First-principles data

Crystal; Symmetry; Case; Method; Remark; Result
rhombohedral Ti2AlN (titanium aluminum nitride); No. 166; -; PET-OMat-S (machine-learned potential); -; formation energy per atom -1.15 eV atom⁻¹
Nb4W; I4/m; -0.75% biaxial strain in the (001) plane; rev-vdW-DF2; -; volume 17.3 Å³ per atom
tetragonal Ag-Cu-Sn compound AgCuSn; No. 107; -; HSEsol; -; mean density of states in a window of roughly ±0.2 eV centred on E_F 0.232 states/eV per atom
orthorhombic SrSn4Se5 (strontium tin selenide); No. 71; -1% uniaxial strain along [010]; PET-OMAD-S (machine-learned potential); -; lowest q = 0 optical phonon frequency ν_opt (minus sign if imaginary) 29.49 cm-1
CdHgSe2; P3m1; -; Stillinger-Weber (force field); -; lowest q = 0 optical phonon frequency ν_opt (minus sign if imaginary) 36.56 cm-1
tetragonal Rb3AuCl2 (rubidium gold chloride); No. 139; -; r²SCAN; -; lowest q = 0 optical phonon frequency ν_opt (minus sign if imaginary) 22.36 cm-1
tetragonal Ir-Pd-Ga compound Ir2PdGa3; No. 123; +4.5% shear strain between [100] and [001]; HSE06; without LO-TO splitting; ω_max(Γ) 257 cm-1
monoclinic Na2Te5 (sodium telluride); No. 12; -; PBEsol; -; formation energy per atom -0.36 eV atom⁻¹